Simulation summary

Q: What does r2SCAN with a full core hole give for an O atom (neighbours Zn at 1.99 Å (which has 3 O), Zn at 2.05 Å (3 O), In at 2.16 Å (5 O), In at 2.17 Å (5 O); 2.8 Å from the defect) at an O vacancy (charge 0; the missing O was bonded to 1 In and 3 Zn; nearest metals Zn at 1.6 Å, In at 1.6 Å, Zn at 2.3 Å, Zn at 3.0 Å and Zn at 3.1 Å) in amorphous InGaZnO4 with a low mass density of 4.75 g cm⁻³ (broadened by 1 eV, energy scale aligned to the experimental peak of ZnO) (remark: such values missed their lab check; a learned potential made the glass; includes a lasting rearrangement of the glass)?
A: The E_onset (O K-edge, σ = 0.25 Mb) is 531.86 eV, the centre of gravity of the oxygen K-edge X-ray absorption spectrum over 528–548 eV is 538.35 eV, the 1st peak energy in O K-XANES (of 3 peaks) is 533.1 eV, the O K-edge absorption peak energy (2nd of 3 peaks) is 536.1 eV and the O K-edge photoabsorption peak location (no. 3 of 3) is 540.1 eV.

Q: What does LAK with a full core hole on r2SCAN geometries give for the O atom (of those within 4 Å) whose 1s level changes most at an O vacancy (charge 0) in amorphous indium zinc oxide with an atomic In:Zn ratio of 1:3 (remark: such values missed their lab check; a learned potential made the glass; most sites may ionize in a larger cell; some sites aren't minima in HSE06; some sites include a lasting rearrangement of the glass)?
A: The site-averaged O K-edge XANES onset energy (16 sites, 0.25 Mb cross-section criterion, 1 eV broadening, energy scale aligned with the measured ZnO peak) is 531.49 eV, the lowest O K-edge XAS onset energy among 16 sites (at a cross section of 0.25 Mb, broadened by 1 eV, aligned to the experimental ZnO peak) is 530.52 eV, the highest site-resolved O K-edge NEXAFS onset (16 sites, threshold of 0.25 Mb, spectra broadened by 1 eV and calibrated to the experimental peak of ZnO) is 532.33 eV, the standard deviation (1σ) of the O K-edge absorption onset over 16 sites is 0.43 eV, the O K-edge absorption onset averaged over the 3 sites bonded to 3 In and 1 Zn (0.25 Mb threshold, 1 eV broadening, calibrated to the measured ZnO peak) is 531.26 eV and the O K-edge absorption onset averaged over the 8 sites bonded to 1 In and 3 Zn (0.25 Mb threshold, 1 eV broadening, calibrated to the measured ZnO peak) is 531.37 eV.

Q: What does LAK with a full core hole on r2SCAN geometries give for an O atom (neighbours In at 1.99 Å (which has 5 O), In at 2.04 Å (6 O), In at 2.11 Å (6 O)) in a-InGaZnO (In:Ga:Zn = 5:1:3) (defect-free, melt-quenched sample 4, broadened by 1 eV, energy scale aligned to the experimental peak of ZnO) (remark: such values missed their lab check; a learned potential made the glass)?
A: The E_onset (O K-edge, σ = 0.25 Mb) is 531.24 eV, the centre of gravity of the oxygen K-edge X-ray absorption spectrum over 528–548 eV is 538.61 eV, the 1st peak energy in O K-XANES (of 4 peaks) is 533.1 eV, the O K-edge absorption peak energy (2nd of 4 peaks) is 538.0 eV, the O K-edge photoabsorption peak location (no. 3 of 4) is 544.1 eV and the energy of the 4th of 4 peaks in the oxygen K-edge X-ray absorption spectrum is 546.6 eV.

Task: estimate the r2SCAN with a full core hole result for an O atom (neighbours Zn at 1.95 Å (which has 4 O), Zn at 2.03 Å (4 O), Zn at 2.10 Å (4 O), In at 2.12 Å (4 O); 2.12 Å from the defect) at an O vacancy (charge +2; the missing O was bonded to 2 In and 2 Zn; nearest metals Zn at 2.0 Å, Zn at 2.4 Å, In at 2.4 Å, In at 2.7 Å and Zn at 3.0 Å) in a-InGaZnO (In:Ga:Zn = 5:1:6) (broadened by 1 eV, energy scale aligned to the experimental peak of ZnO) (remark: such values missed their lab check; a learned potential made the glass).
Answer: E_onset (O K-edge, σ = 0.25 Mb) 531.55 eV, centre of gravity of the oxygen K-edge X-ray absorption spectrum over 528–548 eV 538.39 eV, 1st peak energy in O K-XANES (of 4 peaks) 533.7 eV, O K-edge absorption peak energy (2nd of 4 peaks) 535.6 eV, O K-edge photoabsorption peak location (no. 3 of 4) 537.6 eV and energy of the 4th of 4 peaks in the oxygen K-edge X-ray absorption spectrum 541.0 eV

Q: What does r2SCAN with a full core hole give for an O atom (of a hydroxyl; neighbours Ga at 1.94 Å (which has 5 O), Zn at 2.03 Å (4 O); H at 0.968 Å; 0.97 Å from the defect) at interstitial H (charge +1; as a hydroxyl; nearest metals Ga at 2.5 Å, Zn at 2.5 Å, Zn at 2.6 Å, Zn at 2.7 Å and In at 2.8 Å) in a-InGaZnO (In:Ga:Zn = 1:1:4) (broadened by 1 eV, energy scale aligned to the experimental peak of ZnO) (remark: such values missed their lab check; a learned potential made the glass)?
A: The E_onset (O K-edge, σ = 0.25 Mb) is 533.34 eV, the centre of gravity of the oxygen K-edge X-ray absorption spectrum over 528–548 eV is 539.60 eV, the 1st peak energy in O K-XANES (of 4 peaks) is 536.6 eV, the O K-edge absorption peak energy (2nd of 4 peaks) is 538.4 eV, the O K-edge photoabsorption peak location (no. 3 of 4) is 542.0 eV and the energy of the 4th of 4 peaks in the oxygen K-edge X-ray absorption spectrum is 544.1 eV.

Task: estimate the r2SCAN with half a core hole result for an O atom (neighbours In at 2.08 Å (which has 5 O), In at 2.14 Å (6 O), In at 2.25 Å (6 O)) in amorphous In-Ga-Zn oxide (In:Ga:Zn = 10:1:1) (defect-free, quenched sample 4, 1 eV broadening, energy scale calibrated to ZnO's measured peak) (remark: such values missed their lab check; a learned potential made the glass).
Answer: E_onset (O K-edge, σ = 0.25 Mb) 530.42 eV, centre of gravity of the oxygen K-edge X-ray absorption spectrum over 528–548 eV 538.29 eV, 1st peak energy in O K-XANES (of 3 peaks) 532.8 eV, O K-edge absorption peak energy (2nd of 3 peaks) 538.4 eV and O K-edge photoabsorption peak location (no. 3 of 3) 540.8 eV

Task: estimate the r2SCAN with half a core hole result for an O atom (neighbours Zn at 1.90 Å (which has 3 O), Zn at 1.96 Å (4 O), Zn at 1.97 Å (4 O), Zn at 2.00 Å (4 O); 2.68 Å from the defect) at an O vacancy (charge +2; the missing O was bonded to 1 In and 2 Zn; nearest metals In at 2.1 Å, Zn at 2.3 Å, Zn at 3.0 Å, Ga at 3.3 Å and Zn at 3.4 Å) in amorphous In-Ga-Zn oxide (In:Ga:Zn = 1:3:6) (1 eV broadening, energy scale calibrated to ZnO's measured peak) (remark: such values missed their lab check; a learned potential made the glass).
Answer: E_onset (O K-edge, σ = 0.25 Mb) 532.12 eV, centre of gravity of the oxygen K-edge X-ray absorption spectrum over 528–548 eV 539.00 eV, 1st peak energy in O K-XANES (of 2 peaks) 536.1 eV and O K-edge absorption peak energy (2nd of 2 peaks) 546.7 eV

Task: estimate the r2SCAN with a full core hole result for an O atom (neighbours In at 2.07 Å (which has 6 O), In at 2.09 Å (6 O), In at 2.11 Å (6 O)) in a-InGaZnO (In:Ga:Zn = 2:1:1) (defect-free, melt-quenched sample 3, broadened by 1 eV, energy scale aligned to the experimental peak of ZnO) (remark: such values missed their lab check; a learned potential made the glass).
Answer: E_onset (O K-edge, σ = 0.25 Mb) 531.27 eV, centre of gravity of the oxygen K-edge X-ray absorption spectrum over 528–548 eV 538.13 eV, 1st peak energy in O K-XANES (of 3 peaks) 533.2 eV, O K-edge absorption peak energy (2nd of 3 peaks) 538.4 eV and O K-edge photoabsorption peak location (no. 3 of 3) 540.1 eV

Q: What does r2SCAN with a full core hole give for an O atom (neighbours Zn at 1.95 Å (which has 5 O), In at 2.14 Å (5 O), In at 2.26 Å (5 O), In at 2.28 Å (5 O)) in a-InGaZnO (In:Ga:Zn = 4:2:3) (defect-free, melt-quenched sample 3, broadened by 1 eV, energy scale aligned to the experimental peak of ZnO) (remark: such values missed their lab check; a learned potential made the glass)?
A: The E_onset (O K-edge, σ = 0.25 Mb) is 531.66 eV, the centre of gravity of the oxygen K-edge X-ray absorption spectrum over 528–548 eV is 538.35 eV, the 1st peak energy in O K-XANES (of 4 peaks) is 533.3 eV, the O K-edge absorption peak energy (2nd of 4 peaks) is 534.7 eV, the O K-edge photoabsorption peak location (no. 3 of 4) is 537.3 eV and the energy of the 4th of 4 peaks in the oxygen K-edge X-ray absorption spectrum is 541.9 eV.

Q: What does LAK with a full core hole on r2SCAN geometries give for an O atom (neighbours Ga at 1.92 Å (which has 5 O), In at 2.15 Å (6 O), In at 2.22 Å (6 O), In at 2.28 Å (6 O)) in amorphous In-Ga oxide (In:Ga = 1:1) (defect-free, quenched sample 1, 1 eV broadening, energy scale calibrated to ZnO's measured peak) (remark: such values missed their lab check; a learned potential made the glass)?
A: The E_onset (O K-edge, σ = 0.25 Mb) is 531.77 eV, the centre of gravity of the oxygen K-edge X-ray absorption spectrum over 528–548 eV is 538.53 eV, the 1st peak energy in O K-XANES (of 3 peaks) is 533.8 eV, the O K-edge absorption peak energy (2nd of 3 peaks) is 536.2 eV and the O K-edge photoabsorption peak location (no. 3 of 3) is 539.7 eV.

Q: What does r2SCAN with a full core hole give for an O atom (neighbours Ga at 1.83 Å (which has 5 O), Zn at 1.86 Å (4 O), Zn at 2.00 Å (5 O)) in a-InGaZnO (In:Ga:Zn = 1:2:1) (defect-free, melt-quenched sample 4, broadened by 1 eV, energy scale aligned to the experimental peak of ZnO) (remark: such values missed their lab check; a learned potential made the glass)?
A: The E_onset (O K-edge, σ = 0.25 Mb) is 532.23 eV, the centre of gravity of the oxygen K-edge X-ray absorption spectrum over 528–548 eV is 538.68 eV, the 1st peak energy in O K-XANES (of 3 peaks) is 534.7 eV, the O K-edge absorption peak energy (2nd of 3 peaks) is 536.0 eV and the O K-edge photoabsorption peak location (no. 3 of 3) is 539.6 eV.